Compound, Space group, System, experiment, Method, Remark, Result
HfSnO4, No. 47, -, -, HSE06, -, energy of formation -2.64 eV/atom
Bi2Br4ICl, No. 8, -, -, HSE06+D3, -, computed smallest direct gap 3.562 eV
MoSi2-type AlAu2, -, "+1.6% uniaxial strain along [110], other dimensions held", "unstrained AlAu2 (phase not stated): band gap = 0 eV (metallic, no gap)", HSE06, -, computed band gap 0.00 eV
GaCuAg, No. 9, -, -, SG4, doubtful: it includes the strain energy of another functional's geometry, energy of formation -0.05 eV/atom
Ba2NaKBr6, No. 146, -, -, r2SCAN+D3(BJ), -, computed band gap 5.18 eV
MgV2O6, C2/m, -, -, PBEsol, -, long-wavelength refractive index (mean over directions) 2.024
Al4Ni2IrCu, No. 25, -, -, r2SCAN, -, energy of formation -0.66 eV/atom
V2BC, No. 38, on the lattice of Ti2BC, -, LDA, -, density of states within about 0.2 eV of the Fermi level 0.633 states/eV per atom; mean Fermi velocity 3.359 10⁵ m/s
Co4SbAs3S4, No. 1, -, -, HSE06, -, highest zone-centre vibration of the computed cell 419.7 cm⁻¹; energy of mixing from CoAsS and CoSbS in the Pca21 structure 20.13 meV/atom
NbSi3CGe3, No. 25, -, -, LDA, -, volume 18.4 Å³/atom
SnHf2S2Se4, No. 156, -, -, r2SCAN+D3(BJ), -, lowest optical phonon at the zone centre (negative if imaginary) 17.39 cm⁻¹
Ti4AlSb, P-1, -, -, r2SCAN, -, density of states within about 0.4 eV of the Fermi level 0.809 states/eV per atom